Q: What does DFT (r2SCAN) give for the Ti$_{4}$Pt$_{3}$CaO$_{12}$ (110) surface in Im$\bar{3}$, cubic?
A: The surface energy γ is 1.10 J m⁻².

Q: What does r2SCAN+rVV10 give for the (11-22) surface of K2Ag in P63/mmc?
A: The surface energy γ is 0.04 J m⁻².

Task: estimate the DFT (r2SCAN) result for the RhPO$_{4}$ (010) surface in Pnma, orthorhombic.
Answer: surface energy γ 1.50 J m⁻²

Task: estimate the DFT (r2SCAN) result for the (100) surface of spinel CdAl2S4 in Fd-3m.
Answer: surface energy γ 0.66 J m⁻²

Q: What does DFT (r2SCAN) give for the AlAu$_{6}$Ta$_{2}$ (20$\bar{1}$) surface in C2/m, monoclinic?
A: The surface energy γ is 1.28 J m⁻².

Task: estimate the DFT (r2SCAN) result for the Hf$_{26}$N$_{35}$ (201) surface in C2/m, monoclinic.
Answer: surface energy γ 1.29 J m⁻²

Task: estimate the DFT (r2SCAN) result for the cubic Y$_{2}$O$_{3}$ (111) surface in Ia$\bar{3}$, cubic.
Answer: surface energy γ 1.07 J m⁻²
Measurements on Y2O3 (cubic, Ia-3) find a mean surface energy of 1.66 J/m² (surface enthalpy).

Q: What does DFT (r2SCAN) give for the (21-31) surface of MgNi21In6N7 in R-3 (no spin)?
A: The surface energy γ is 1.31 J m⁻².

Q: What does DFT (r2SCAN) give for the SnIn$_{3}$Pd$_{2}$ (211) surface in Pn$\bar{3}$m, cubic?
A: The surface energy γ is 0.96 J m⁻².

Task: estimate the DFT (r2SCAN) result for the (310) surface of Ti5O in C2/c.
Answer: surface energy γ 2.27 J m⁻²

Q: What does DFT (r2SCAN) give for the MoTe (21$\bar{3}$0) surface in P6$_{3}$/m, hexagonal?
A: The surface energy γ is 0.01 J m⁻².

Task: estimate the r2SCAN+D4 result for the ScGeSe$_{3}$ (010) surface in Cmc2$_{1}$, orthorhombic.
Answer: surface energy γ 0.12 J m⁻²

Task: estimate the DFT (r2SCAN) result for the AlAgLiBS$_{4}$ (102) surface in I$\bar{4}$, tetragonal.
Answer: surface energy γ 0.53 J m⁻²

Q: What does r2SCAN+rVV10 give for the Pd$_{9}$S (001) surface in I4/mmm, tetragonal?
A: The surface energy γ is 0.28 J m⁻².

Task: estimate the r2SCAN+rVV10 result for the GaTlI$_{4}$ (111) surface in P2$_{1}$/c, monoclinic.
Answer: surface energy γ 0.18 J m⁻²

Task: estimate the DFT (r2SCAN) result for the Be$_{3}$Zn$_{2}$Si$_{5}$N$_{10}$ (100) surface in Pc, monoclinic.
Answer: surface energy γ 2.32 J m⁻²

Q: What does DFT (r2SCAN) give for the (001) surface of LiAuO2 in P42/mmc?
A: The surface energy γ is 1.11 J m⁻².

Q: What does DFT (r2SCAN) give for the V$_{16}$Zn$_{6}$GdNaO$_{48}$ (101) surface in P1, triclinic?
A: The surface energy γ is 0.62 J m⁻².

Task: estimate the DFT (r2SCAN) result for the Hf$_{2}$Sc$_{6}$NaN$_{9}$ (11$\bar{2}$0) surface in R3m, rhombohedral.
Answer: surface energy γ 2.75 J m⁻²

Q: What does DFT (r2SCAN) give for the (001) surface of Mg2ThS4 in Pnma?
A: The surface energy γ is 0.58 J m⁻².

Q: What does r2SCAN+rVV10 give for the Ba$_{2}$SbF (10$\bar{1}$1) surface in R$\bar{3}$m, rhombohedral (remark: perhaps lowered by a distortion)?
A: The surface energy γ is 0.51 J m⁻².

Q: What does DFT (r2SCAN) give for the Be$_{2}$Ni$_{6}$Zr$_{3}$ (100) surface in Im$\bar{3}$m, cubic (non-spin-polarized)?
A: The surface energy γ is 2.29 J m⁻².

Q: What does DFT (r2SCAN) give for the CoFeTi (101) surface in Imma, orthorhombic?
A: The surface energy γ is 2.64 J m⁻².

Task: estimate the DFT (r2SCAN) result for the (01-11) surface of Y2Zn16Al in R3m.
Answer: surface energy γ 1.24 J m⁻²

Q: What does DFT (r2SCAN) give for the alpha-Ta$_{2}$SrO$_{6}$ (001) surface (remark: perhaps lowered by a distortion)?
A: The surface energy γ is 0.98 J m⁻².

Q: What does DFT-PBEsol give for the NbTiCdLaO$_{7}$ (010) surface in Imma, orthorhombic?
A: The surface energy γ is 1.03 J m⁻².

Task: estimate the RPBE result for the Au$_{21}$Ag$_{12}$Pt$_{2}$Pd (100) surface in P$\bar{1}$, triclinic.
Answer: surface energy γ 0.58 J m⁻²

Task: estimate the DFT (r2SCAN) result for the In$_{18}$TlSb$_{5}$S$_{36}$ (011) surface in Pm, monoclinic (remark: perhaps lowered by a distortion).
Answer: surface energy γ 0.26 J m⁻²

Q: What does DFT (r2SCAN) give for the IrOsY (10$\bar{1}$1) surface in R$\bar{3}$m, rhombohedral?
A: The surface energy γ is 2.28 J m⁻².

Q: What does DFT (r2SCAN) give for the Be$_{2}$MgS$_{3}$ (33$\bar{1}$) surface in Cc, monoclinic?
A: The surface energy γ is 0.62 J m⁻².

Task: estimate the r2SCAN+rVV10 result for the B3 MgTe (110) surface.
Answer: surface energy γ 0.47 J m⁻²

Task: estimate the DFT (r2SCAN) result for the (011) surface of YPd4Cu6Au2 in Cm.
Answer: surface energy γ 1.44 J m⁻²